r2SCAN+rVV10 with HSE06 band edges predicts that AlSb(110) with a MnSb(10-11) overlayer (remark: this method failed a lab check: a barrier's change between two metals on one substrate) has an electron barrier height of 1.02 eV and a hole barrier height of 0.54 eV.
r2SCAN with HSE06 band edges predicts that a film of ZrNi2Ga on Ge(111) (remark: this method failed its lab check) has an electron barrier height of 0.18 eV and a hole barrier height of 0.47 eV.
r2SCAN+rVV10 with HSE06 band edges predicts that PrAlO3(10-14) with a PtSn2(110) overlayer (remark: this method failed a lab check: a barrier's change between two metals on one substrate; 4f levels left out) has an electron barrier height of 1.19 eV and a hole barrier height of 4.25 eV.
r2SCAN+rVV10 with HSE06 band edges predicts that P-6m2 TaN(10-10) on Fm-3m MgO(100) (remark: this method failed a lab check: a barrier's change between two metals on one substrate) has an electron barrier height of 3.71 eV and a hole barrier height of 2.98 eV.
r2SCAN with HSE06 band edges gives a film of NbSi2 on CdSe(000-1) (remark: this method failed a lab check: a barrier's change between two contacts on one III–V crystal; this method failed a lab check: a barrier's change between two nitrides or other such compounds on Si or Ge) an electron barrier height of -0.07 eV and a hole barrier height of 1.48 eV.
r2SCAN with HSE06 band edges gives a film of TiRe on InGaAs2(001) (remark: this method failed its lab check) an electron barrier height of -0.22 eV and a hole barrier height of 0.74 eV.
r2SCAN with hybrid band edges gives Sc0.8B0.2O1.5 on InGaAs2 (remark: a learned potential made the glass; this method failed its lab check) a conduction band step from the semiconductor to the insulator of 3.041 eV and a valence band step from the insulator to the semiconductor of 2.868 eV.
r2SCAN with HSE06 band edges gives a film of Y2C on ZnO(10-10) (remark: this method failed its lab check) an electron barrier height of -0.24 eV and a hole barrier height of 2.74 eV.
r2SCAN with HSE06 band edges predicts that a film of HfSn on InGaP2(001) (remark: this method failed its lab check) has an electron barrier height of 0.90 eV and a hole barrier height of 0.84 eV.
r2SCAN with HSE06 band edges predicts that a film of Zr2Ni on GaSb(001) (remark: this method failed its lab check) has an electron barrier height of 0.31 eV and a hole barrier height of 0.23 eV.
r2SCAN with hybrid band edges predicts that amorphous Al0.9Nb0.1O1.6 on monolayer MoS2 (remark: a learned potential made the glass; this method failed its lab check) has a conduction band step from the semiconductor to the insulator of 1.982 eV and a valence band step from the insulator to the semiconductor of 2.853 eV.
r2SCAN+rVV10 with HSE06 band edges predicts that Fd-3m TiW(100) [bcc (100)] on Pmc21 ScAlN2(010) [wurtzite (10-10)] (remark: this method failed a lab check: a barrier's change between two metals on one substrate) has an electron barrier height of 1.60 eV and a hole barrier height of 2.61 eV.
r2SCAN+rVV10 with HSE06 band edges predicts that I4/mcm Mo2B(101) on F-43m ZnS(110) (remark: this method failed a lab check: a barrier's change between two metals on one substrate) has an electron barrier height of 1.34 eV and a hole barrier height of 2.06 eV.
r2SCAN with HSE06 band edges gives a film of Pt3Sn on 6H-SiC(0001) (remark: this method failed its lab check) an electron barrier height of 1.52 eV and a hole barrier height of 1.39 eV.
r2SCAN+rVV10 with HSE06 band edges predicts that Ga(010)/1L-HfS2 (remark: this method failed a lab check: a barrier's change between two contacts, against spectra) has an electron barrier height of 0.32 eV and a hole barrier height of 1.733 eV.
r2SCAN with hybrid band edges gives Hf0.9Zn0.1O1.38N0.35 on GaN (remark: a learned potential made the glass; this method failed a lab check: barrier for electrons) a conduction band step from the semiconductor to the insulator of 1.43 eV.